| Crystal | Space group | Functional | Remark | Result |
|---|---|---|---|---|
| CdS (110) (F-43m)/CuAlS2 (110) (I-42d) interface | - | r2SCAN+rVV10 | - | interface separation energy 0.613 J/m2; shortest distance across the interface 2.32 angstrom; interfacial dipole energy -0.477 eV |
| Ni3S2 (10-11) (R32)/C (100) (Fd-3m) interface | - | r2SCAN+rVV10 | - | shortest distance across the interface 1.84 angstrom |
| Nb5Sb4 | I4/m | r2SCAN | - | bulk modulus B 100 GPa |
| P21/c Mg3P2O8(011) on Pnma SrZnO2(100) | - | r2SCAN+rVV10 | - | interface separation energy 1.24 J/m2; shortest distance across the interface 1.95 angstrom; interfacial dipole energy 2.05 eV |
| Ag (111) (Fm-3m)/CaO2H2 (0001) (P-3m1) interface | - | r2SCAN+rVV10 | - | shortest distance across the interface 2.32 angstrom; interfacial dipole energy 1.07 eV |
| NbAu2 (10-10) (P6/mmm)/SrMg2N2 (10-11) (P-3m1) interface, fit 3 | - | r2SCAN+rVV10 | - | shortest distance across the interface 1.95 angstrom; interfacial dipole energy 3.17 eV |
| Au (100) (Fm-3m)/CuBSe2 (110) (I-42d) interface | - | r2SCAN+rVV10 | this method failed a lab check: work of separation | interface separation energy 1.02 J/m2 |
| Si0.78125Ge0.125Sn0.09375/Si0.25Ge0.75 on Ge0.96875Sn0.03125(001) | - | HSE06 + spin-orbit coupling | - | conduction band offset (Si0.25Ge0.75 relative to Si0.78125Ge0.125Sn0.09375) 0.376 eV; valence band offset (Si0.78125Ge0.125Sn0.09375 relative to Si0.25Ge0.75) -0.214 eV; computed energy gap of Si0.78125Ge0.125Sn0.09375 0.549 eV; computed energy gap of Si0.25Ge0.75 0.710 eV |
| film of TiAlN2 (001) (P4/mmm) [rock salt (100)] on AlGaAs2 (001) (P-4m2) [zincblende (100)] | - | r2SCAN+rVV10 with HSE06 band edges | this method failed a lab check: a barrier's change between two metals on one substrate | n-SBH 0.742 eV; p-SBH 1.01 eV |
| R-3c TeO3(01-12) on P4/mmm TlAlF4(001) | - | r2SCAN+rVV10 with HSE06 band edges | - | valence band offset (TeO3 relative to TlAlF4) -1.01 eV; conduction band offset (TeO3 relative to TlAlF4) -3.13 eV |
| YSF (0001) (P63/mmc)/Ca3AsN (110) (Pnma) interface | - | r2SCAN+rVV10 | - | interface separation energy 1.41 J/m2; shortest distance across the interface 2.14 angstrom; interfacial dipole energy 2.15 eV |
| Fm-3m ErAs(100) on P42/mnm V8N(100) | - | r2SCAN+rVV10 | - | interface separation energy 2.88 J/m2; shortest distance across the interface 2.50 angstrom; CPD -0.757 eV |
| Sm (0001) (P63/mmc)/MoS2 (0001) (R3m) interface | - | r2SCAN+rVV10 | this method failed a lab check: work of separation | interface separation energy 1.65 J/m2 |
| P63mc GaN(11-20) on I41/amd BaCu2O2(100) | - | r2SCAN+rVV10 with HSE06 band edges | - | valence band offset (GaN relative to BaCu2O2) 0.0898 eV; conduction band offset (GaN relative to BaCu2O2) 0.705 eV |
| Pmc21 InGaN2(100) [wurtzite (11-20)] on R-3m NaHoS2(10-14) | - | r2SCAN+rVV10 | - | interface separation energy 1.95 J/m2; shortest distance across the interface 2.25 angstrom; interfacial dipole energy 0.382 eV |
| Ba3SnO (110) (Pm-3m)/Cu2SnS3 (010) (Cc) interface | - | r2SCAN+rVV10 | this method failed a lab check: work of separation | interface separation energy 1.59 J/m2 |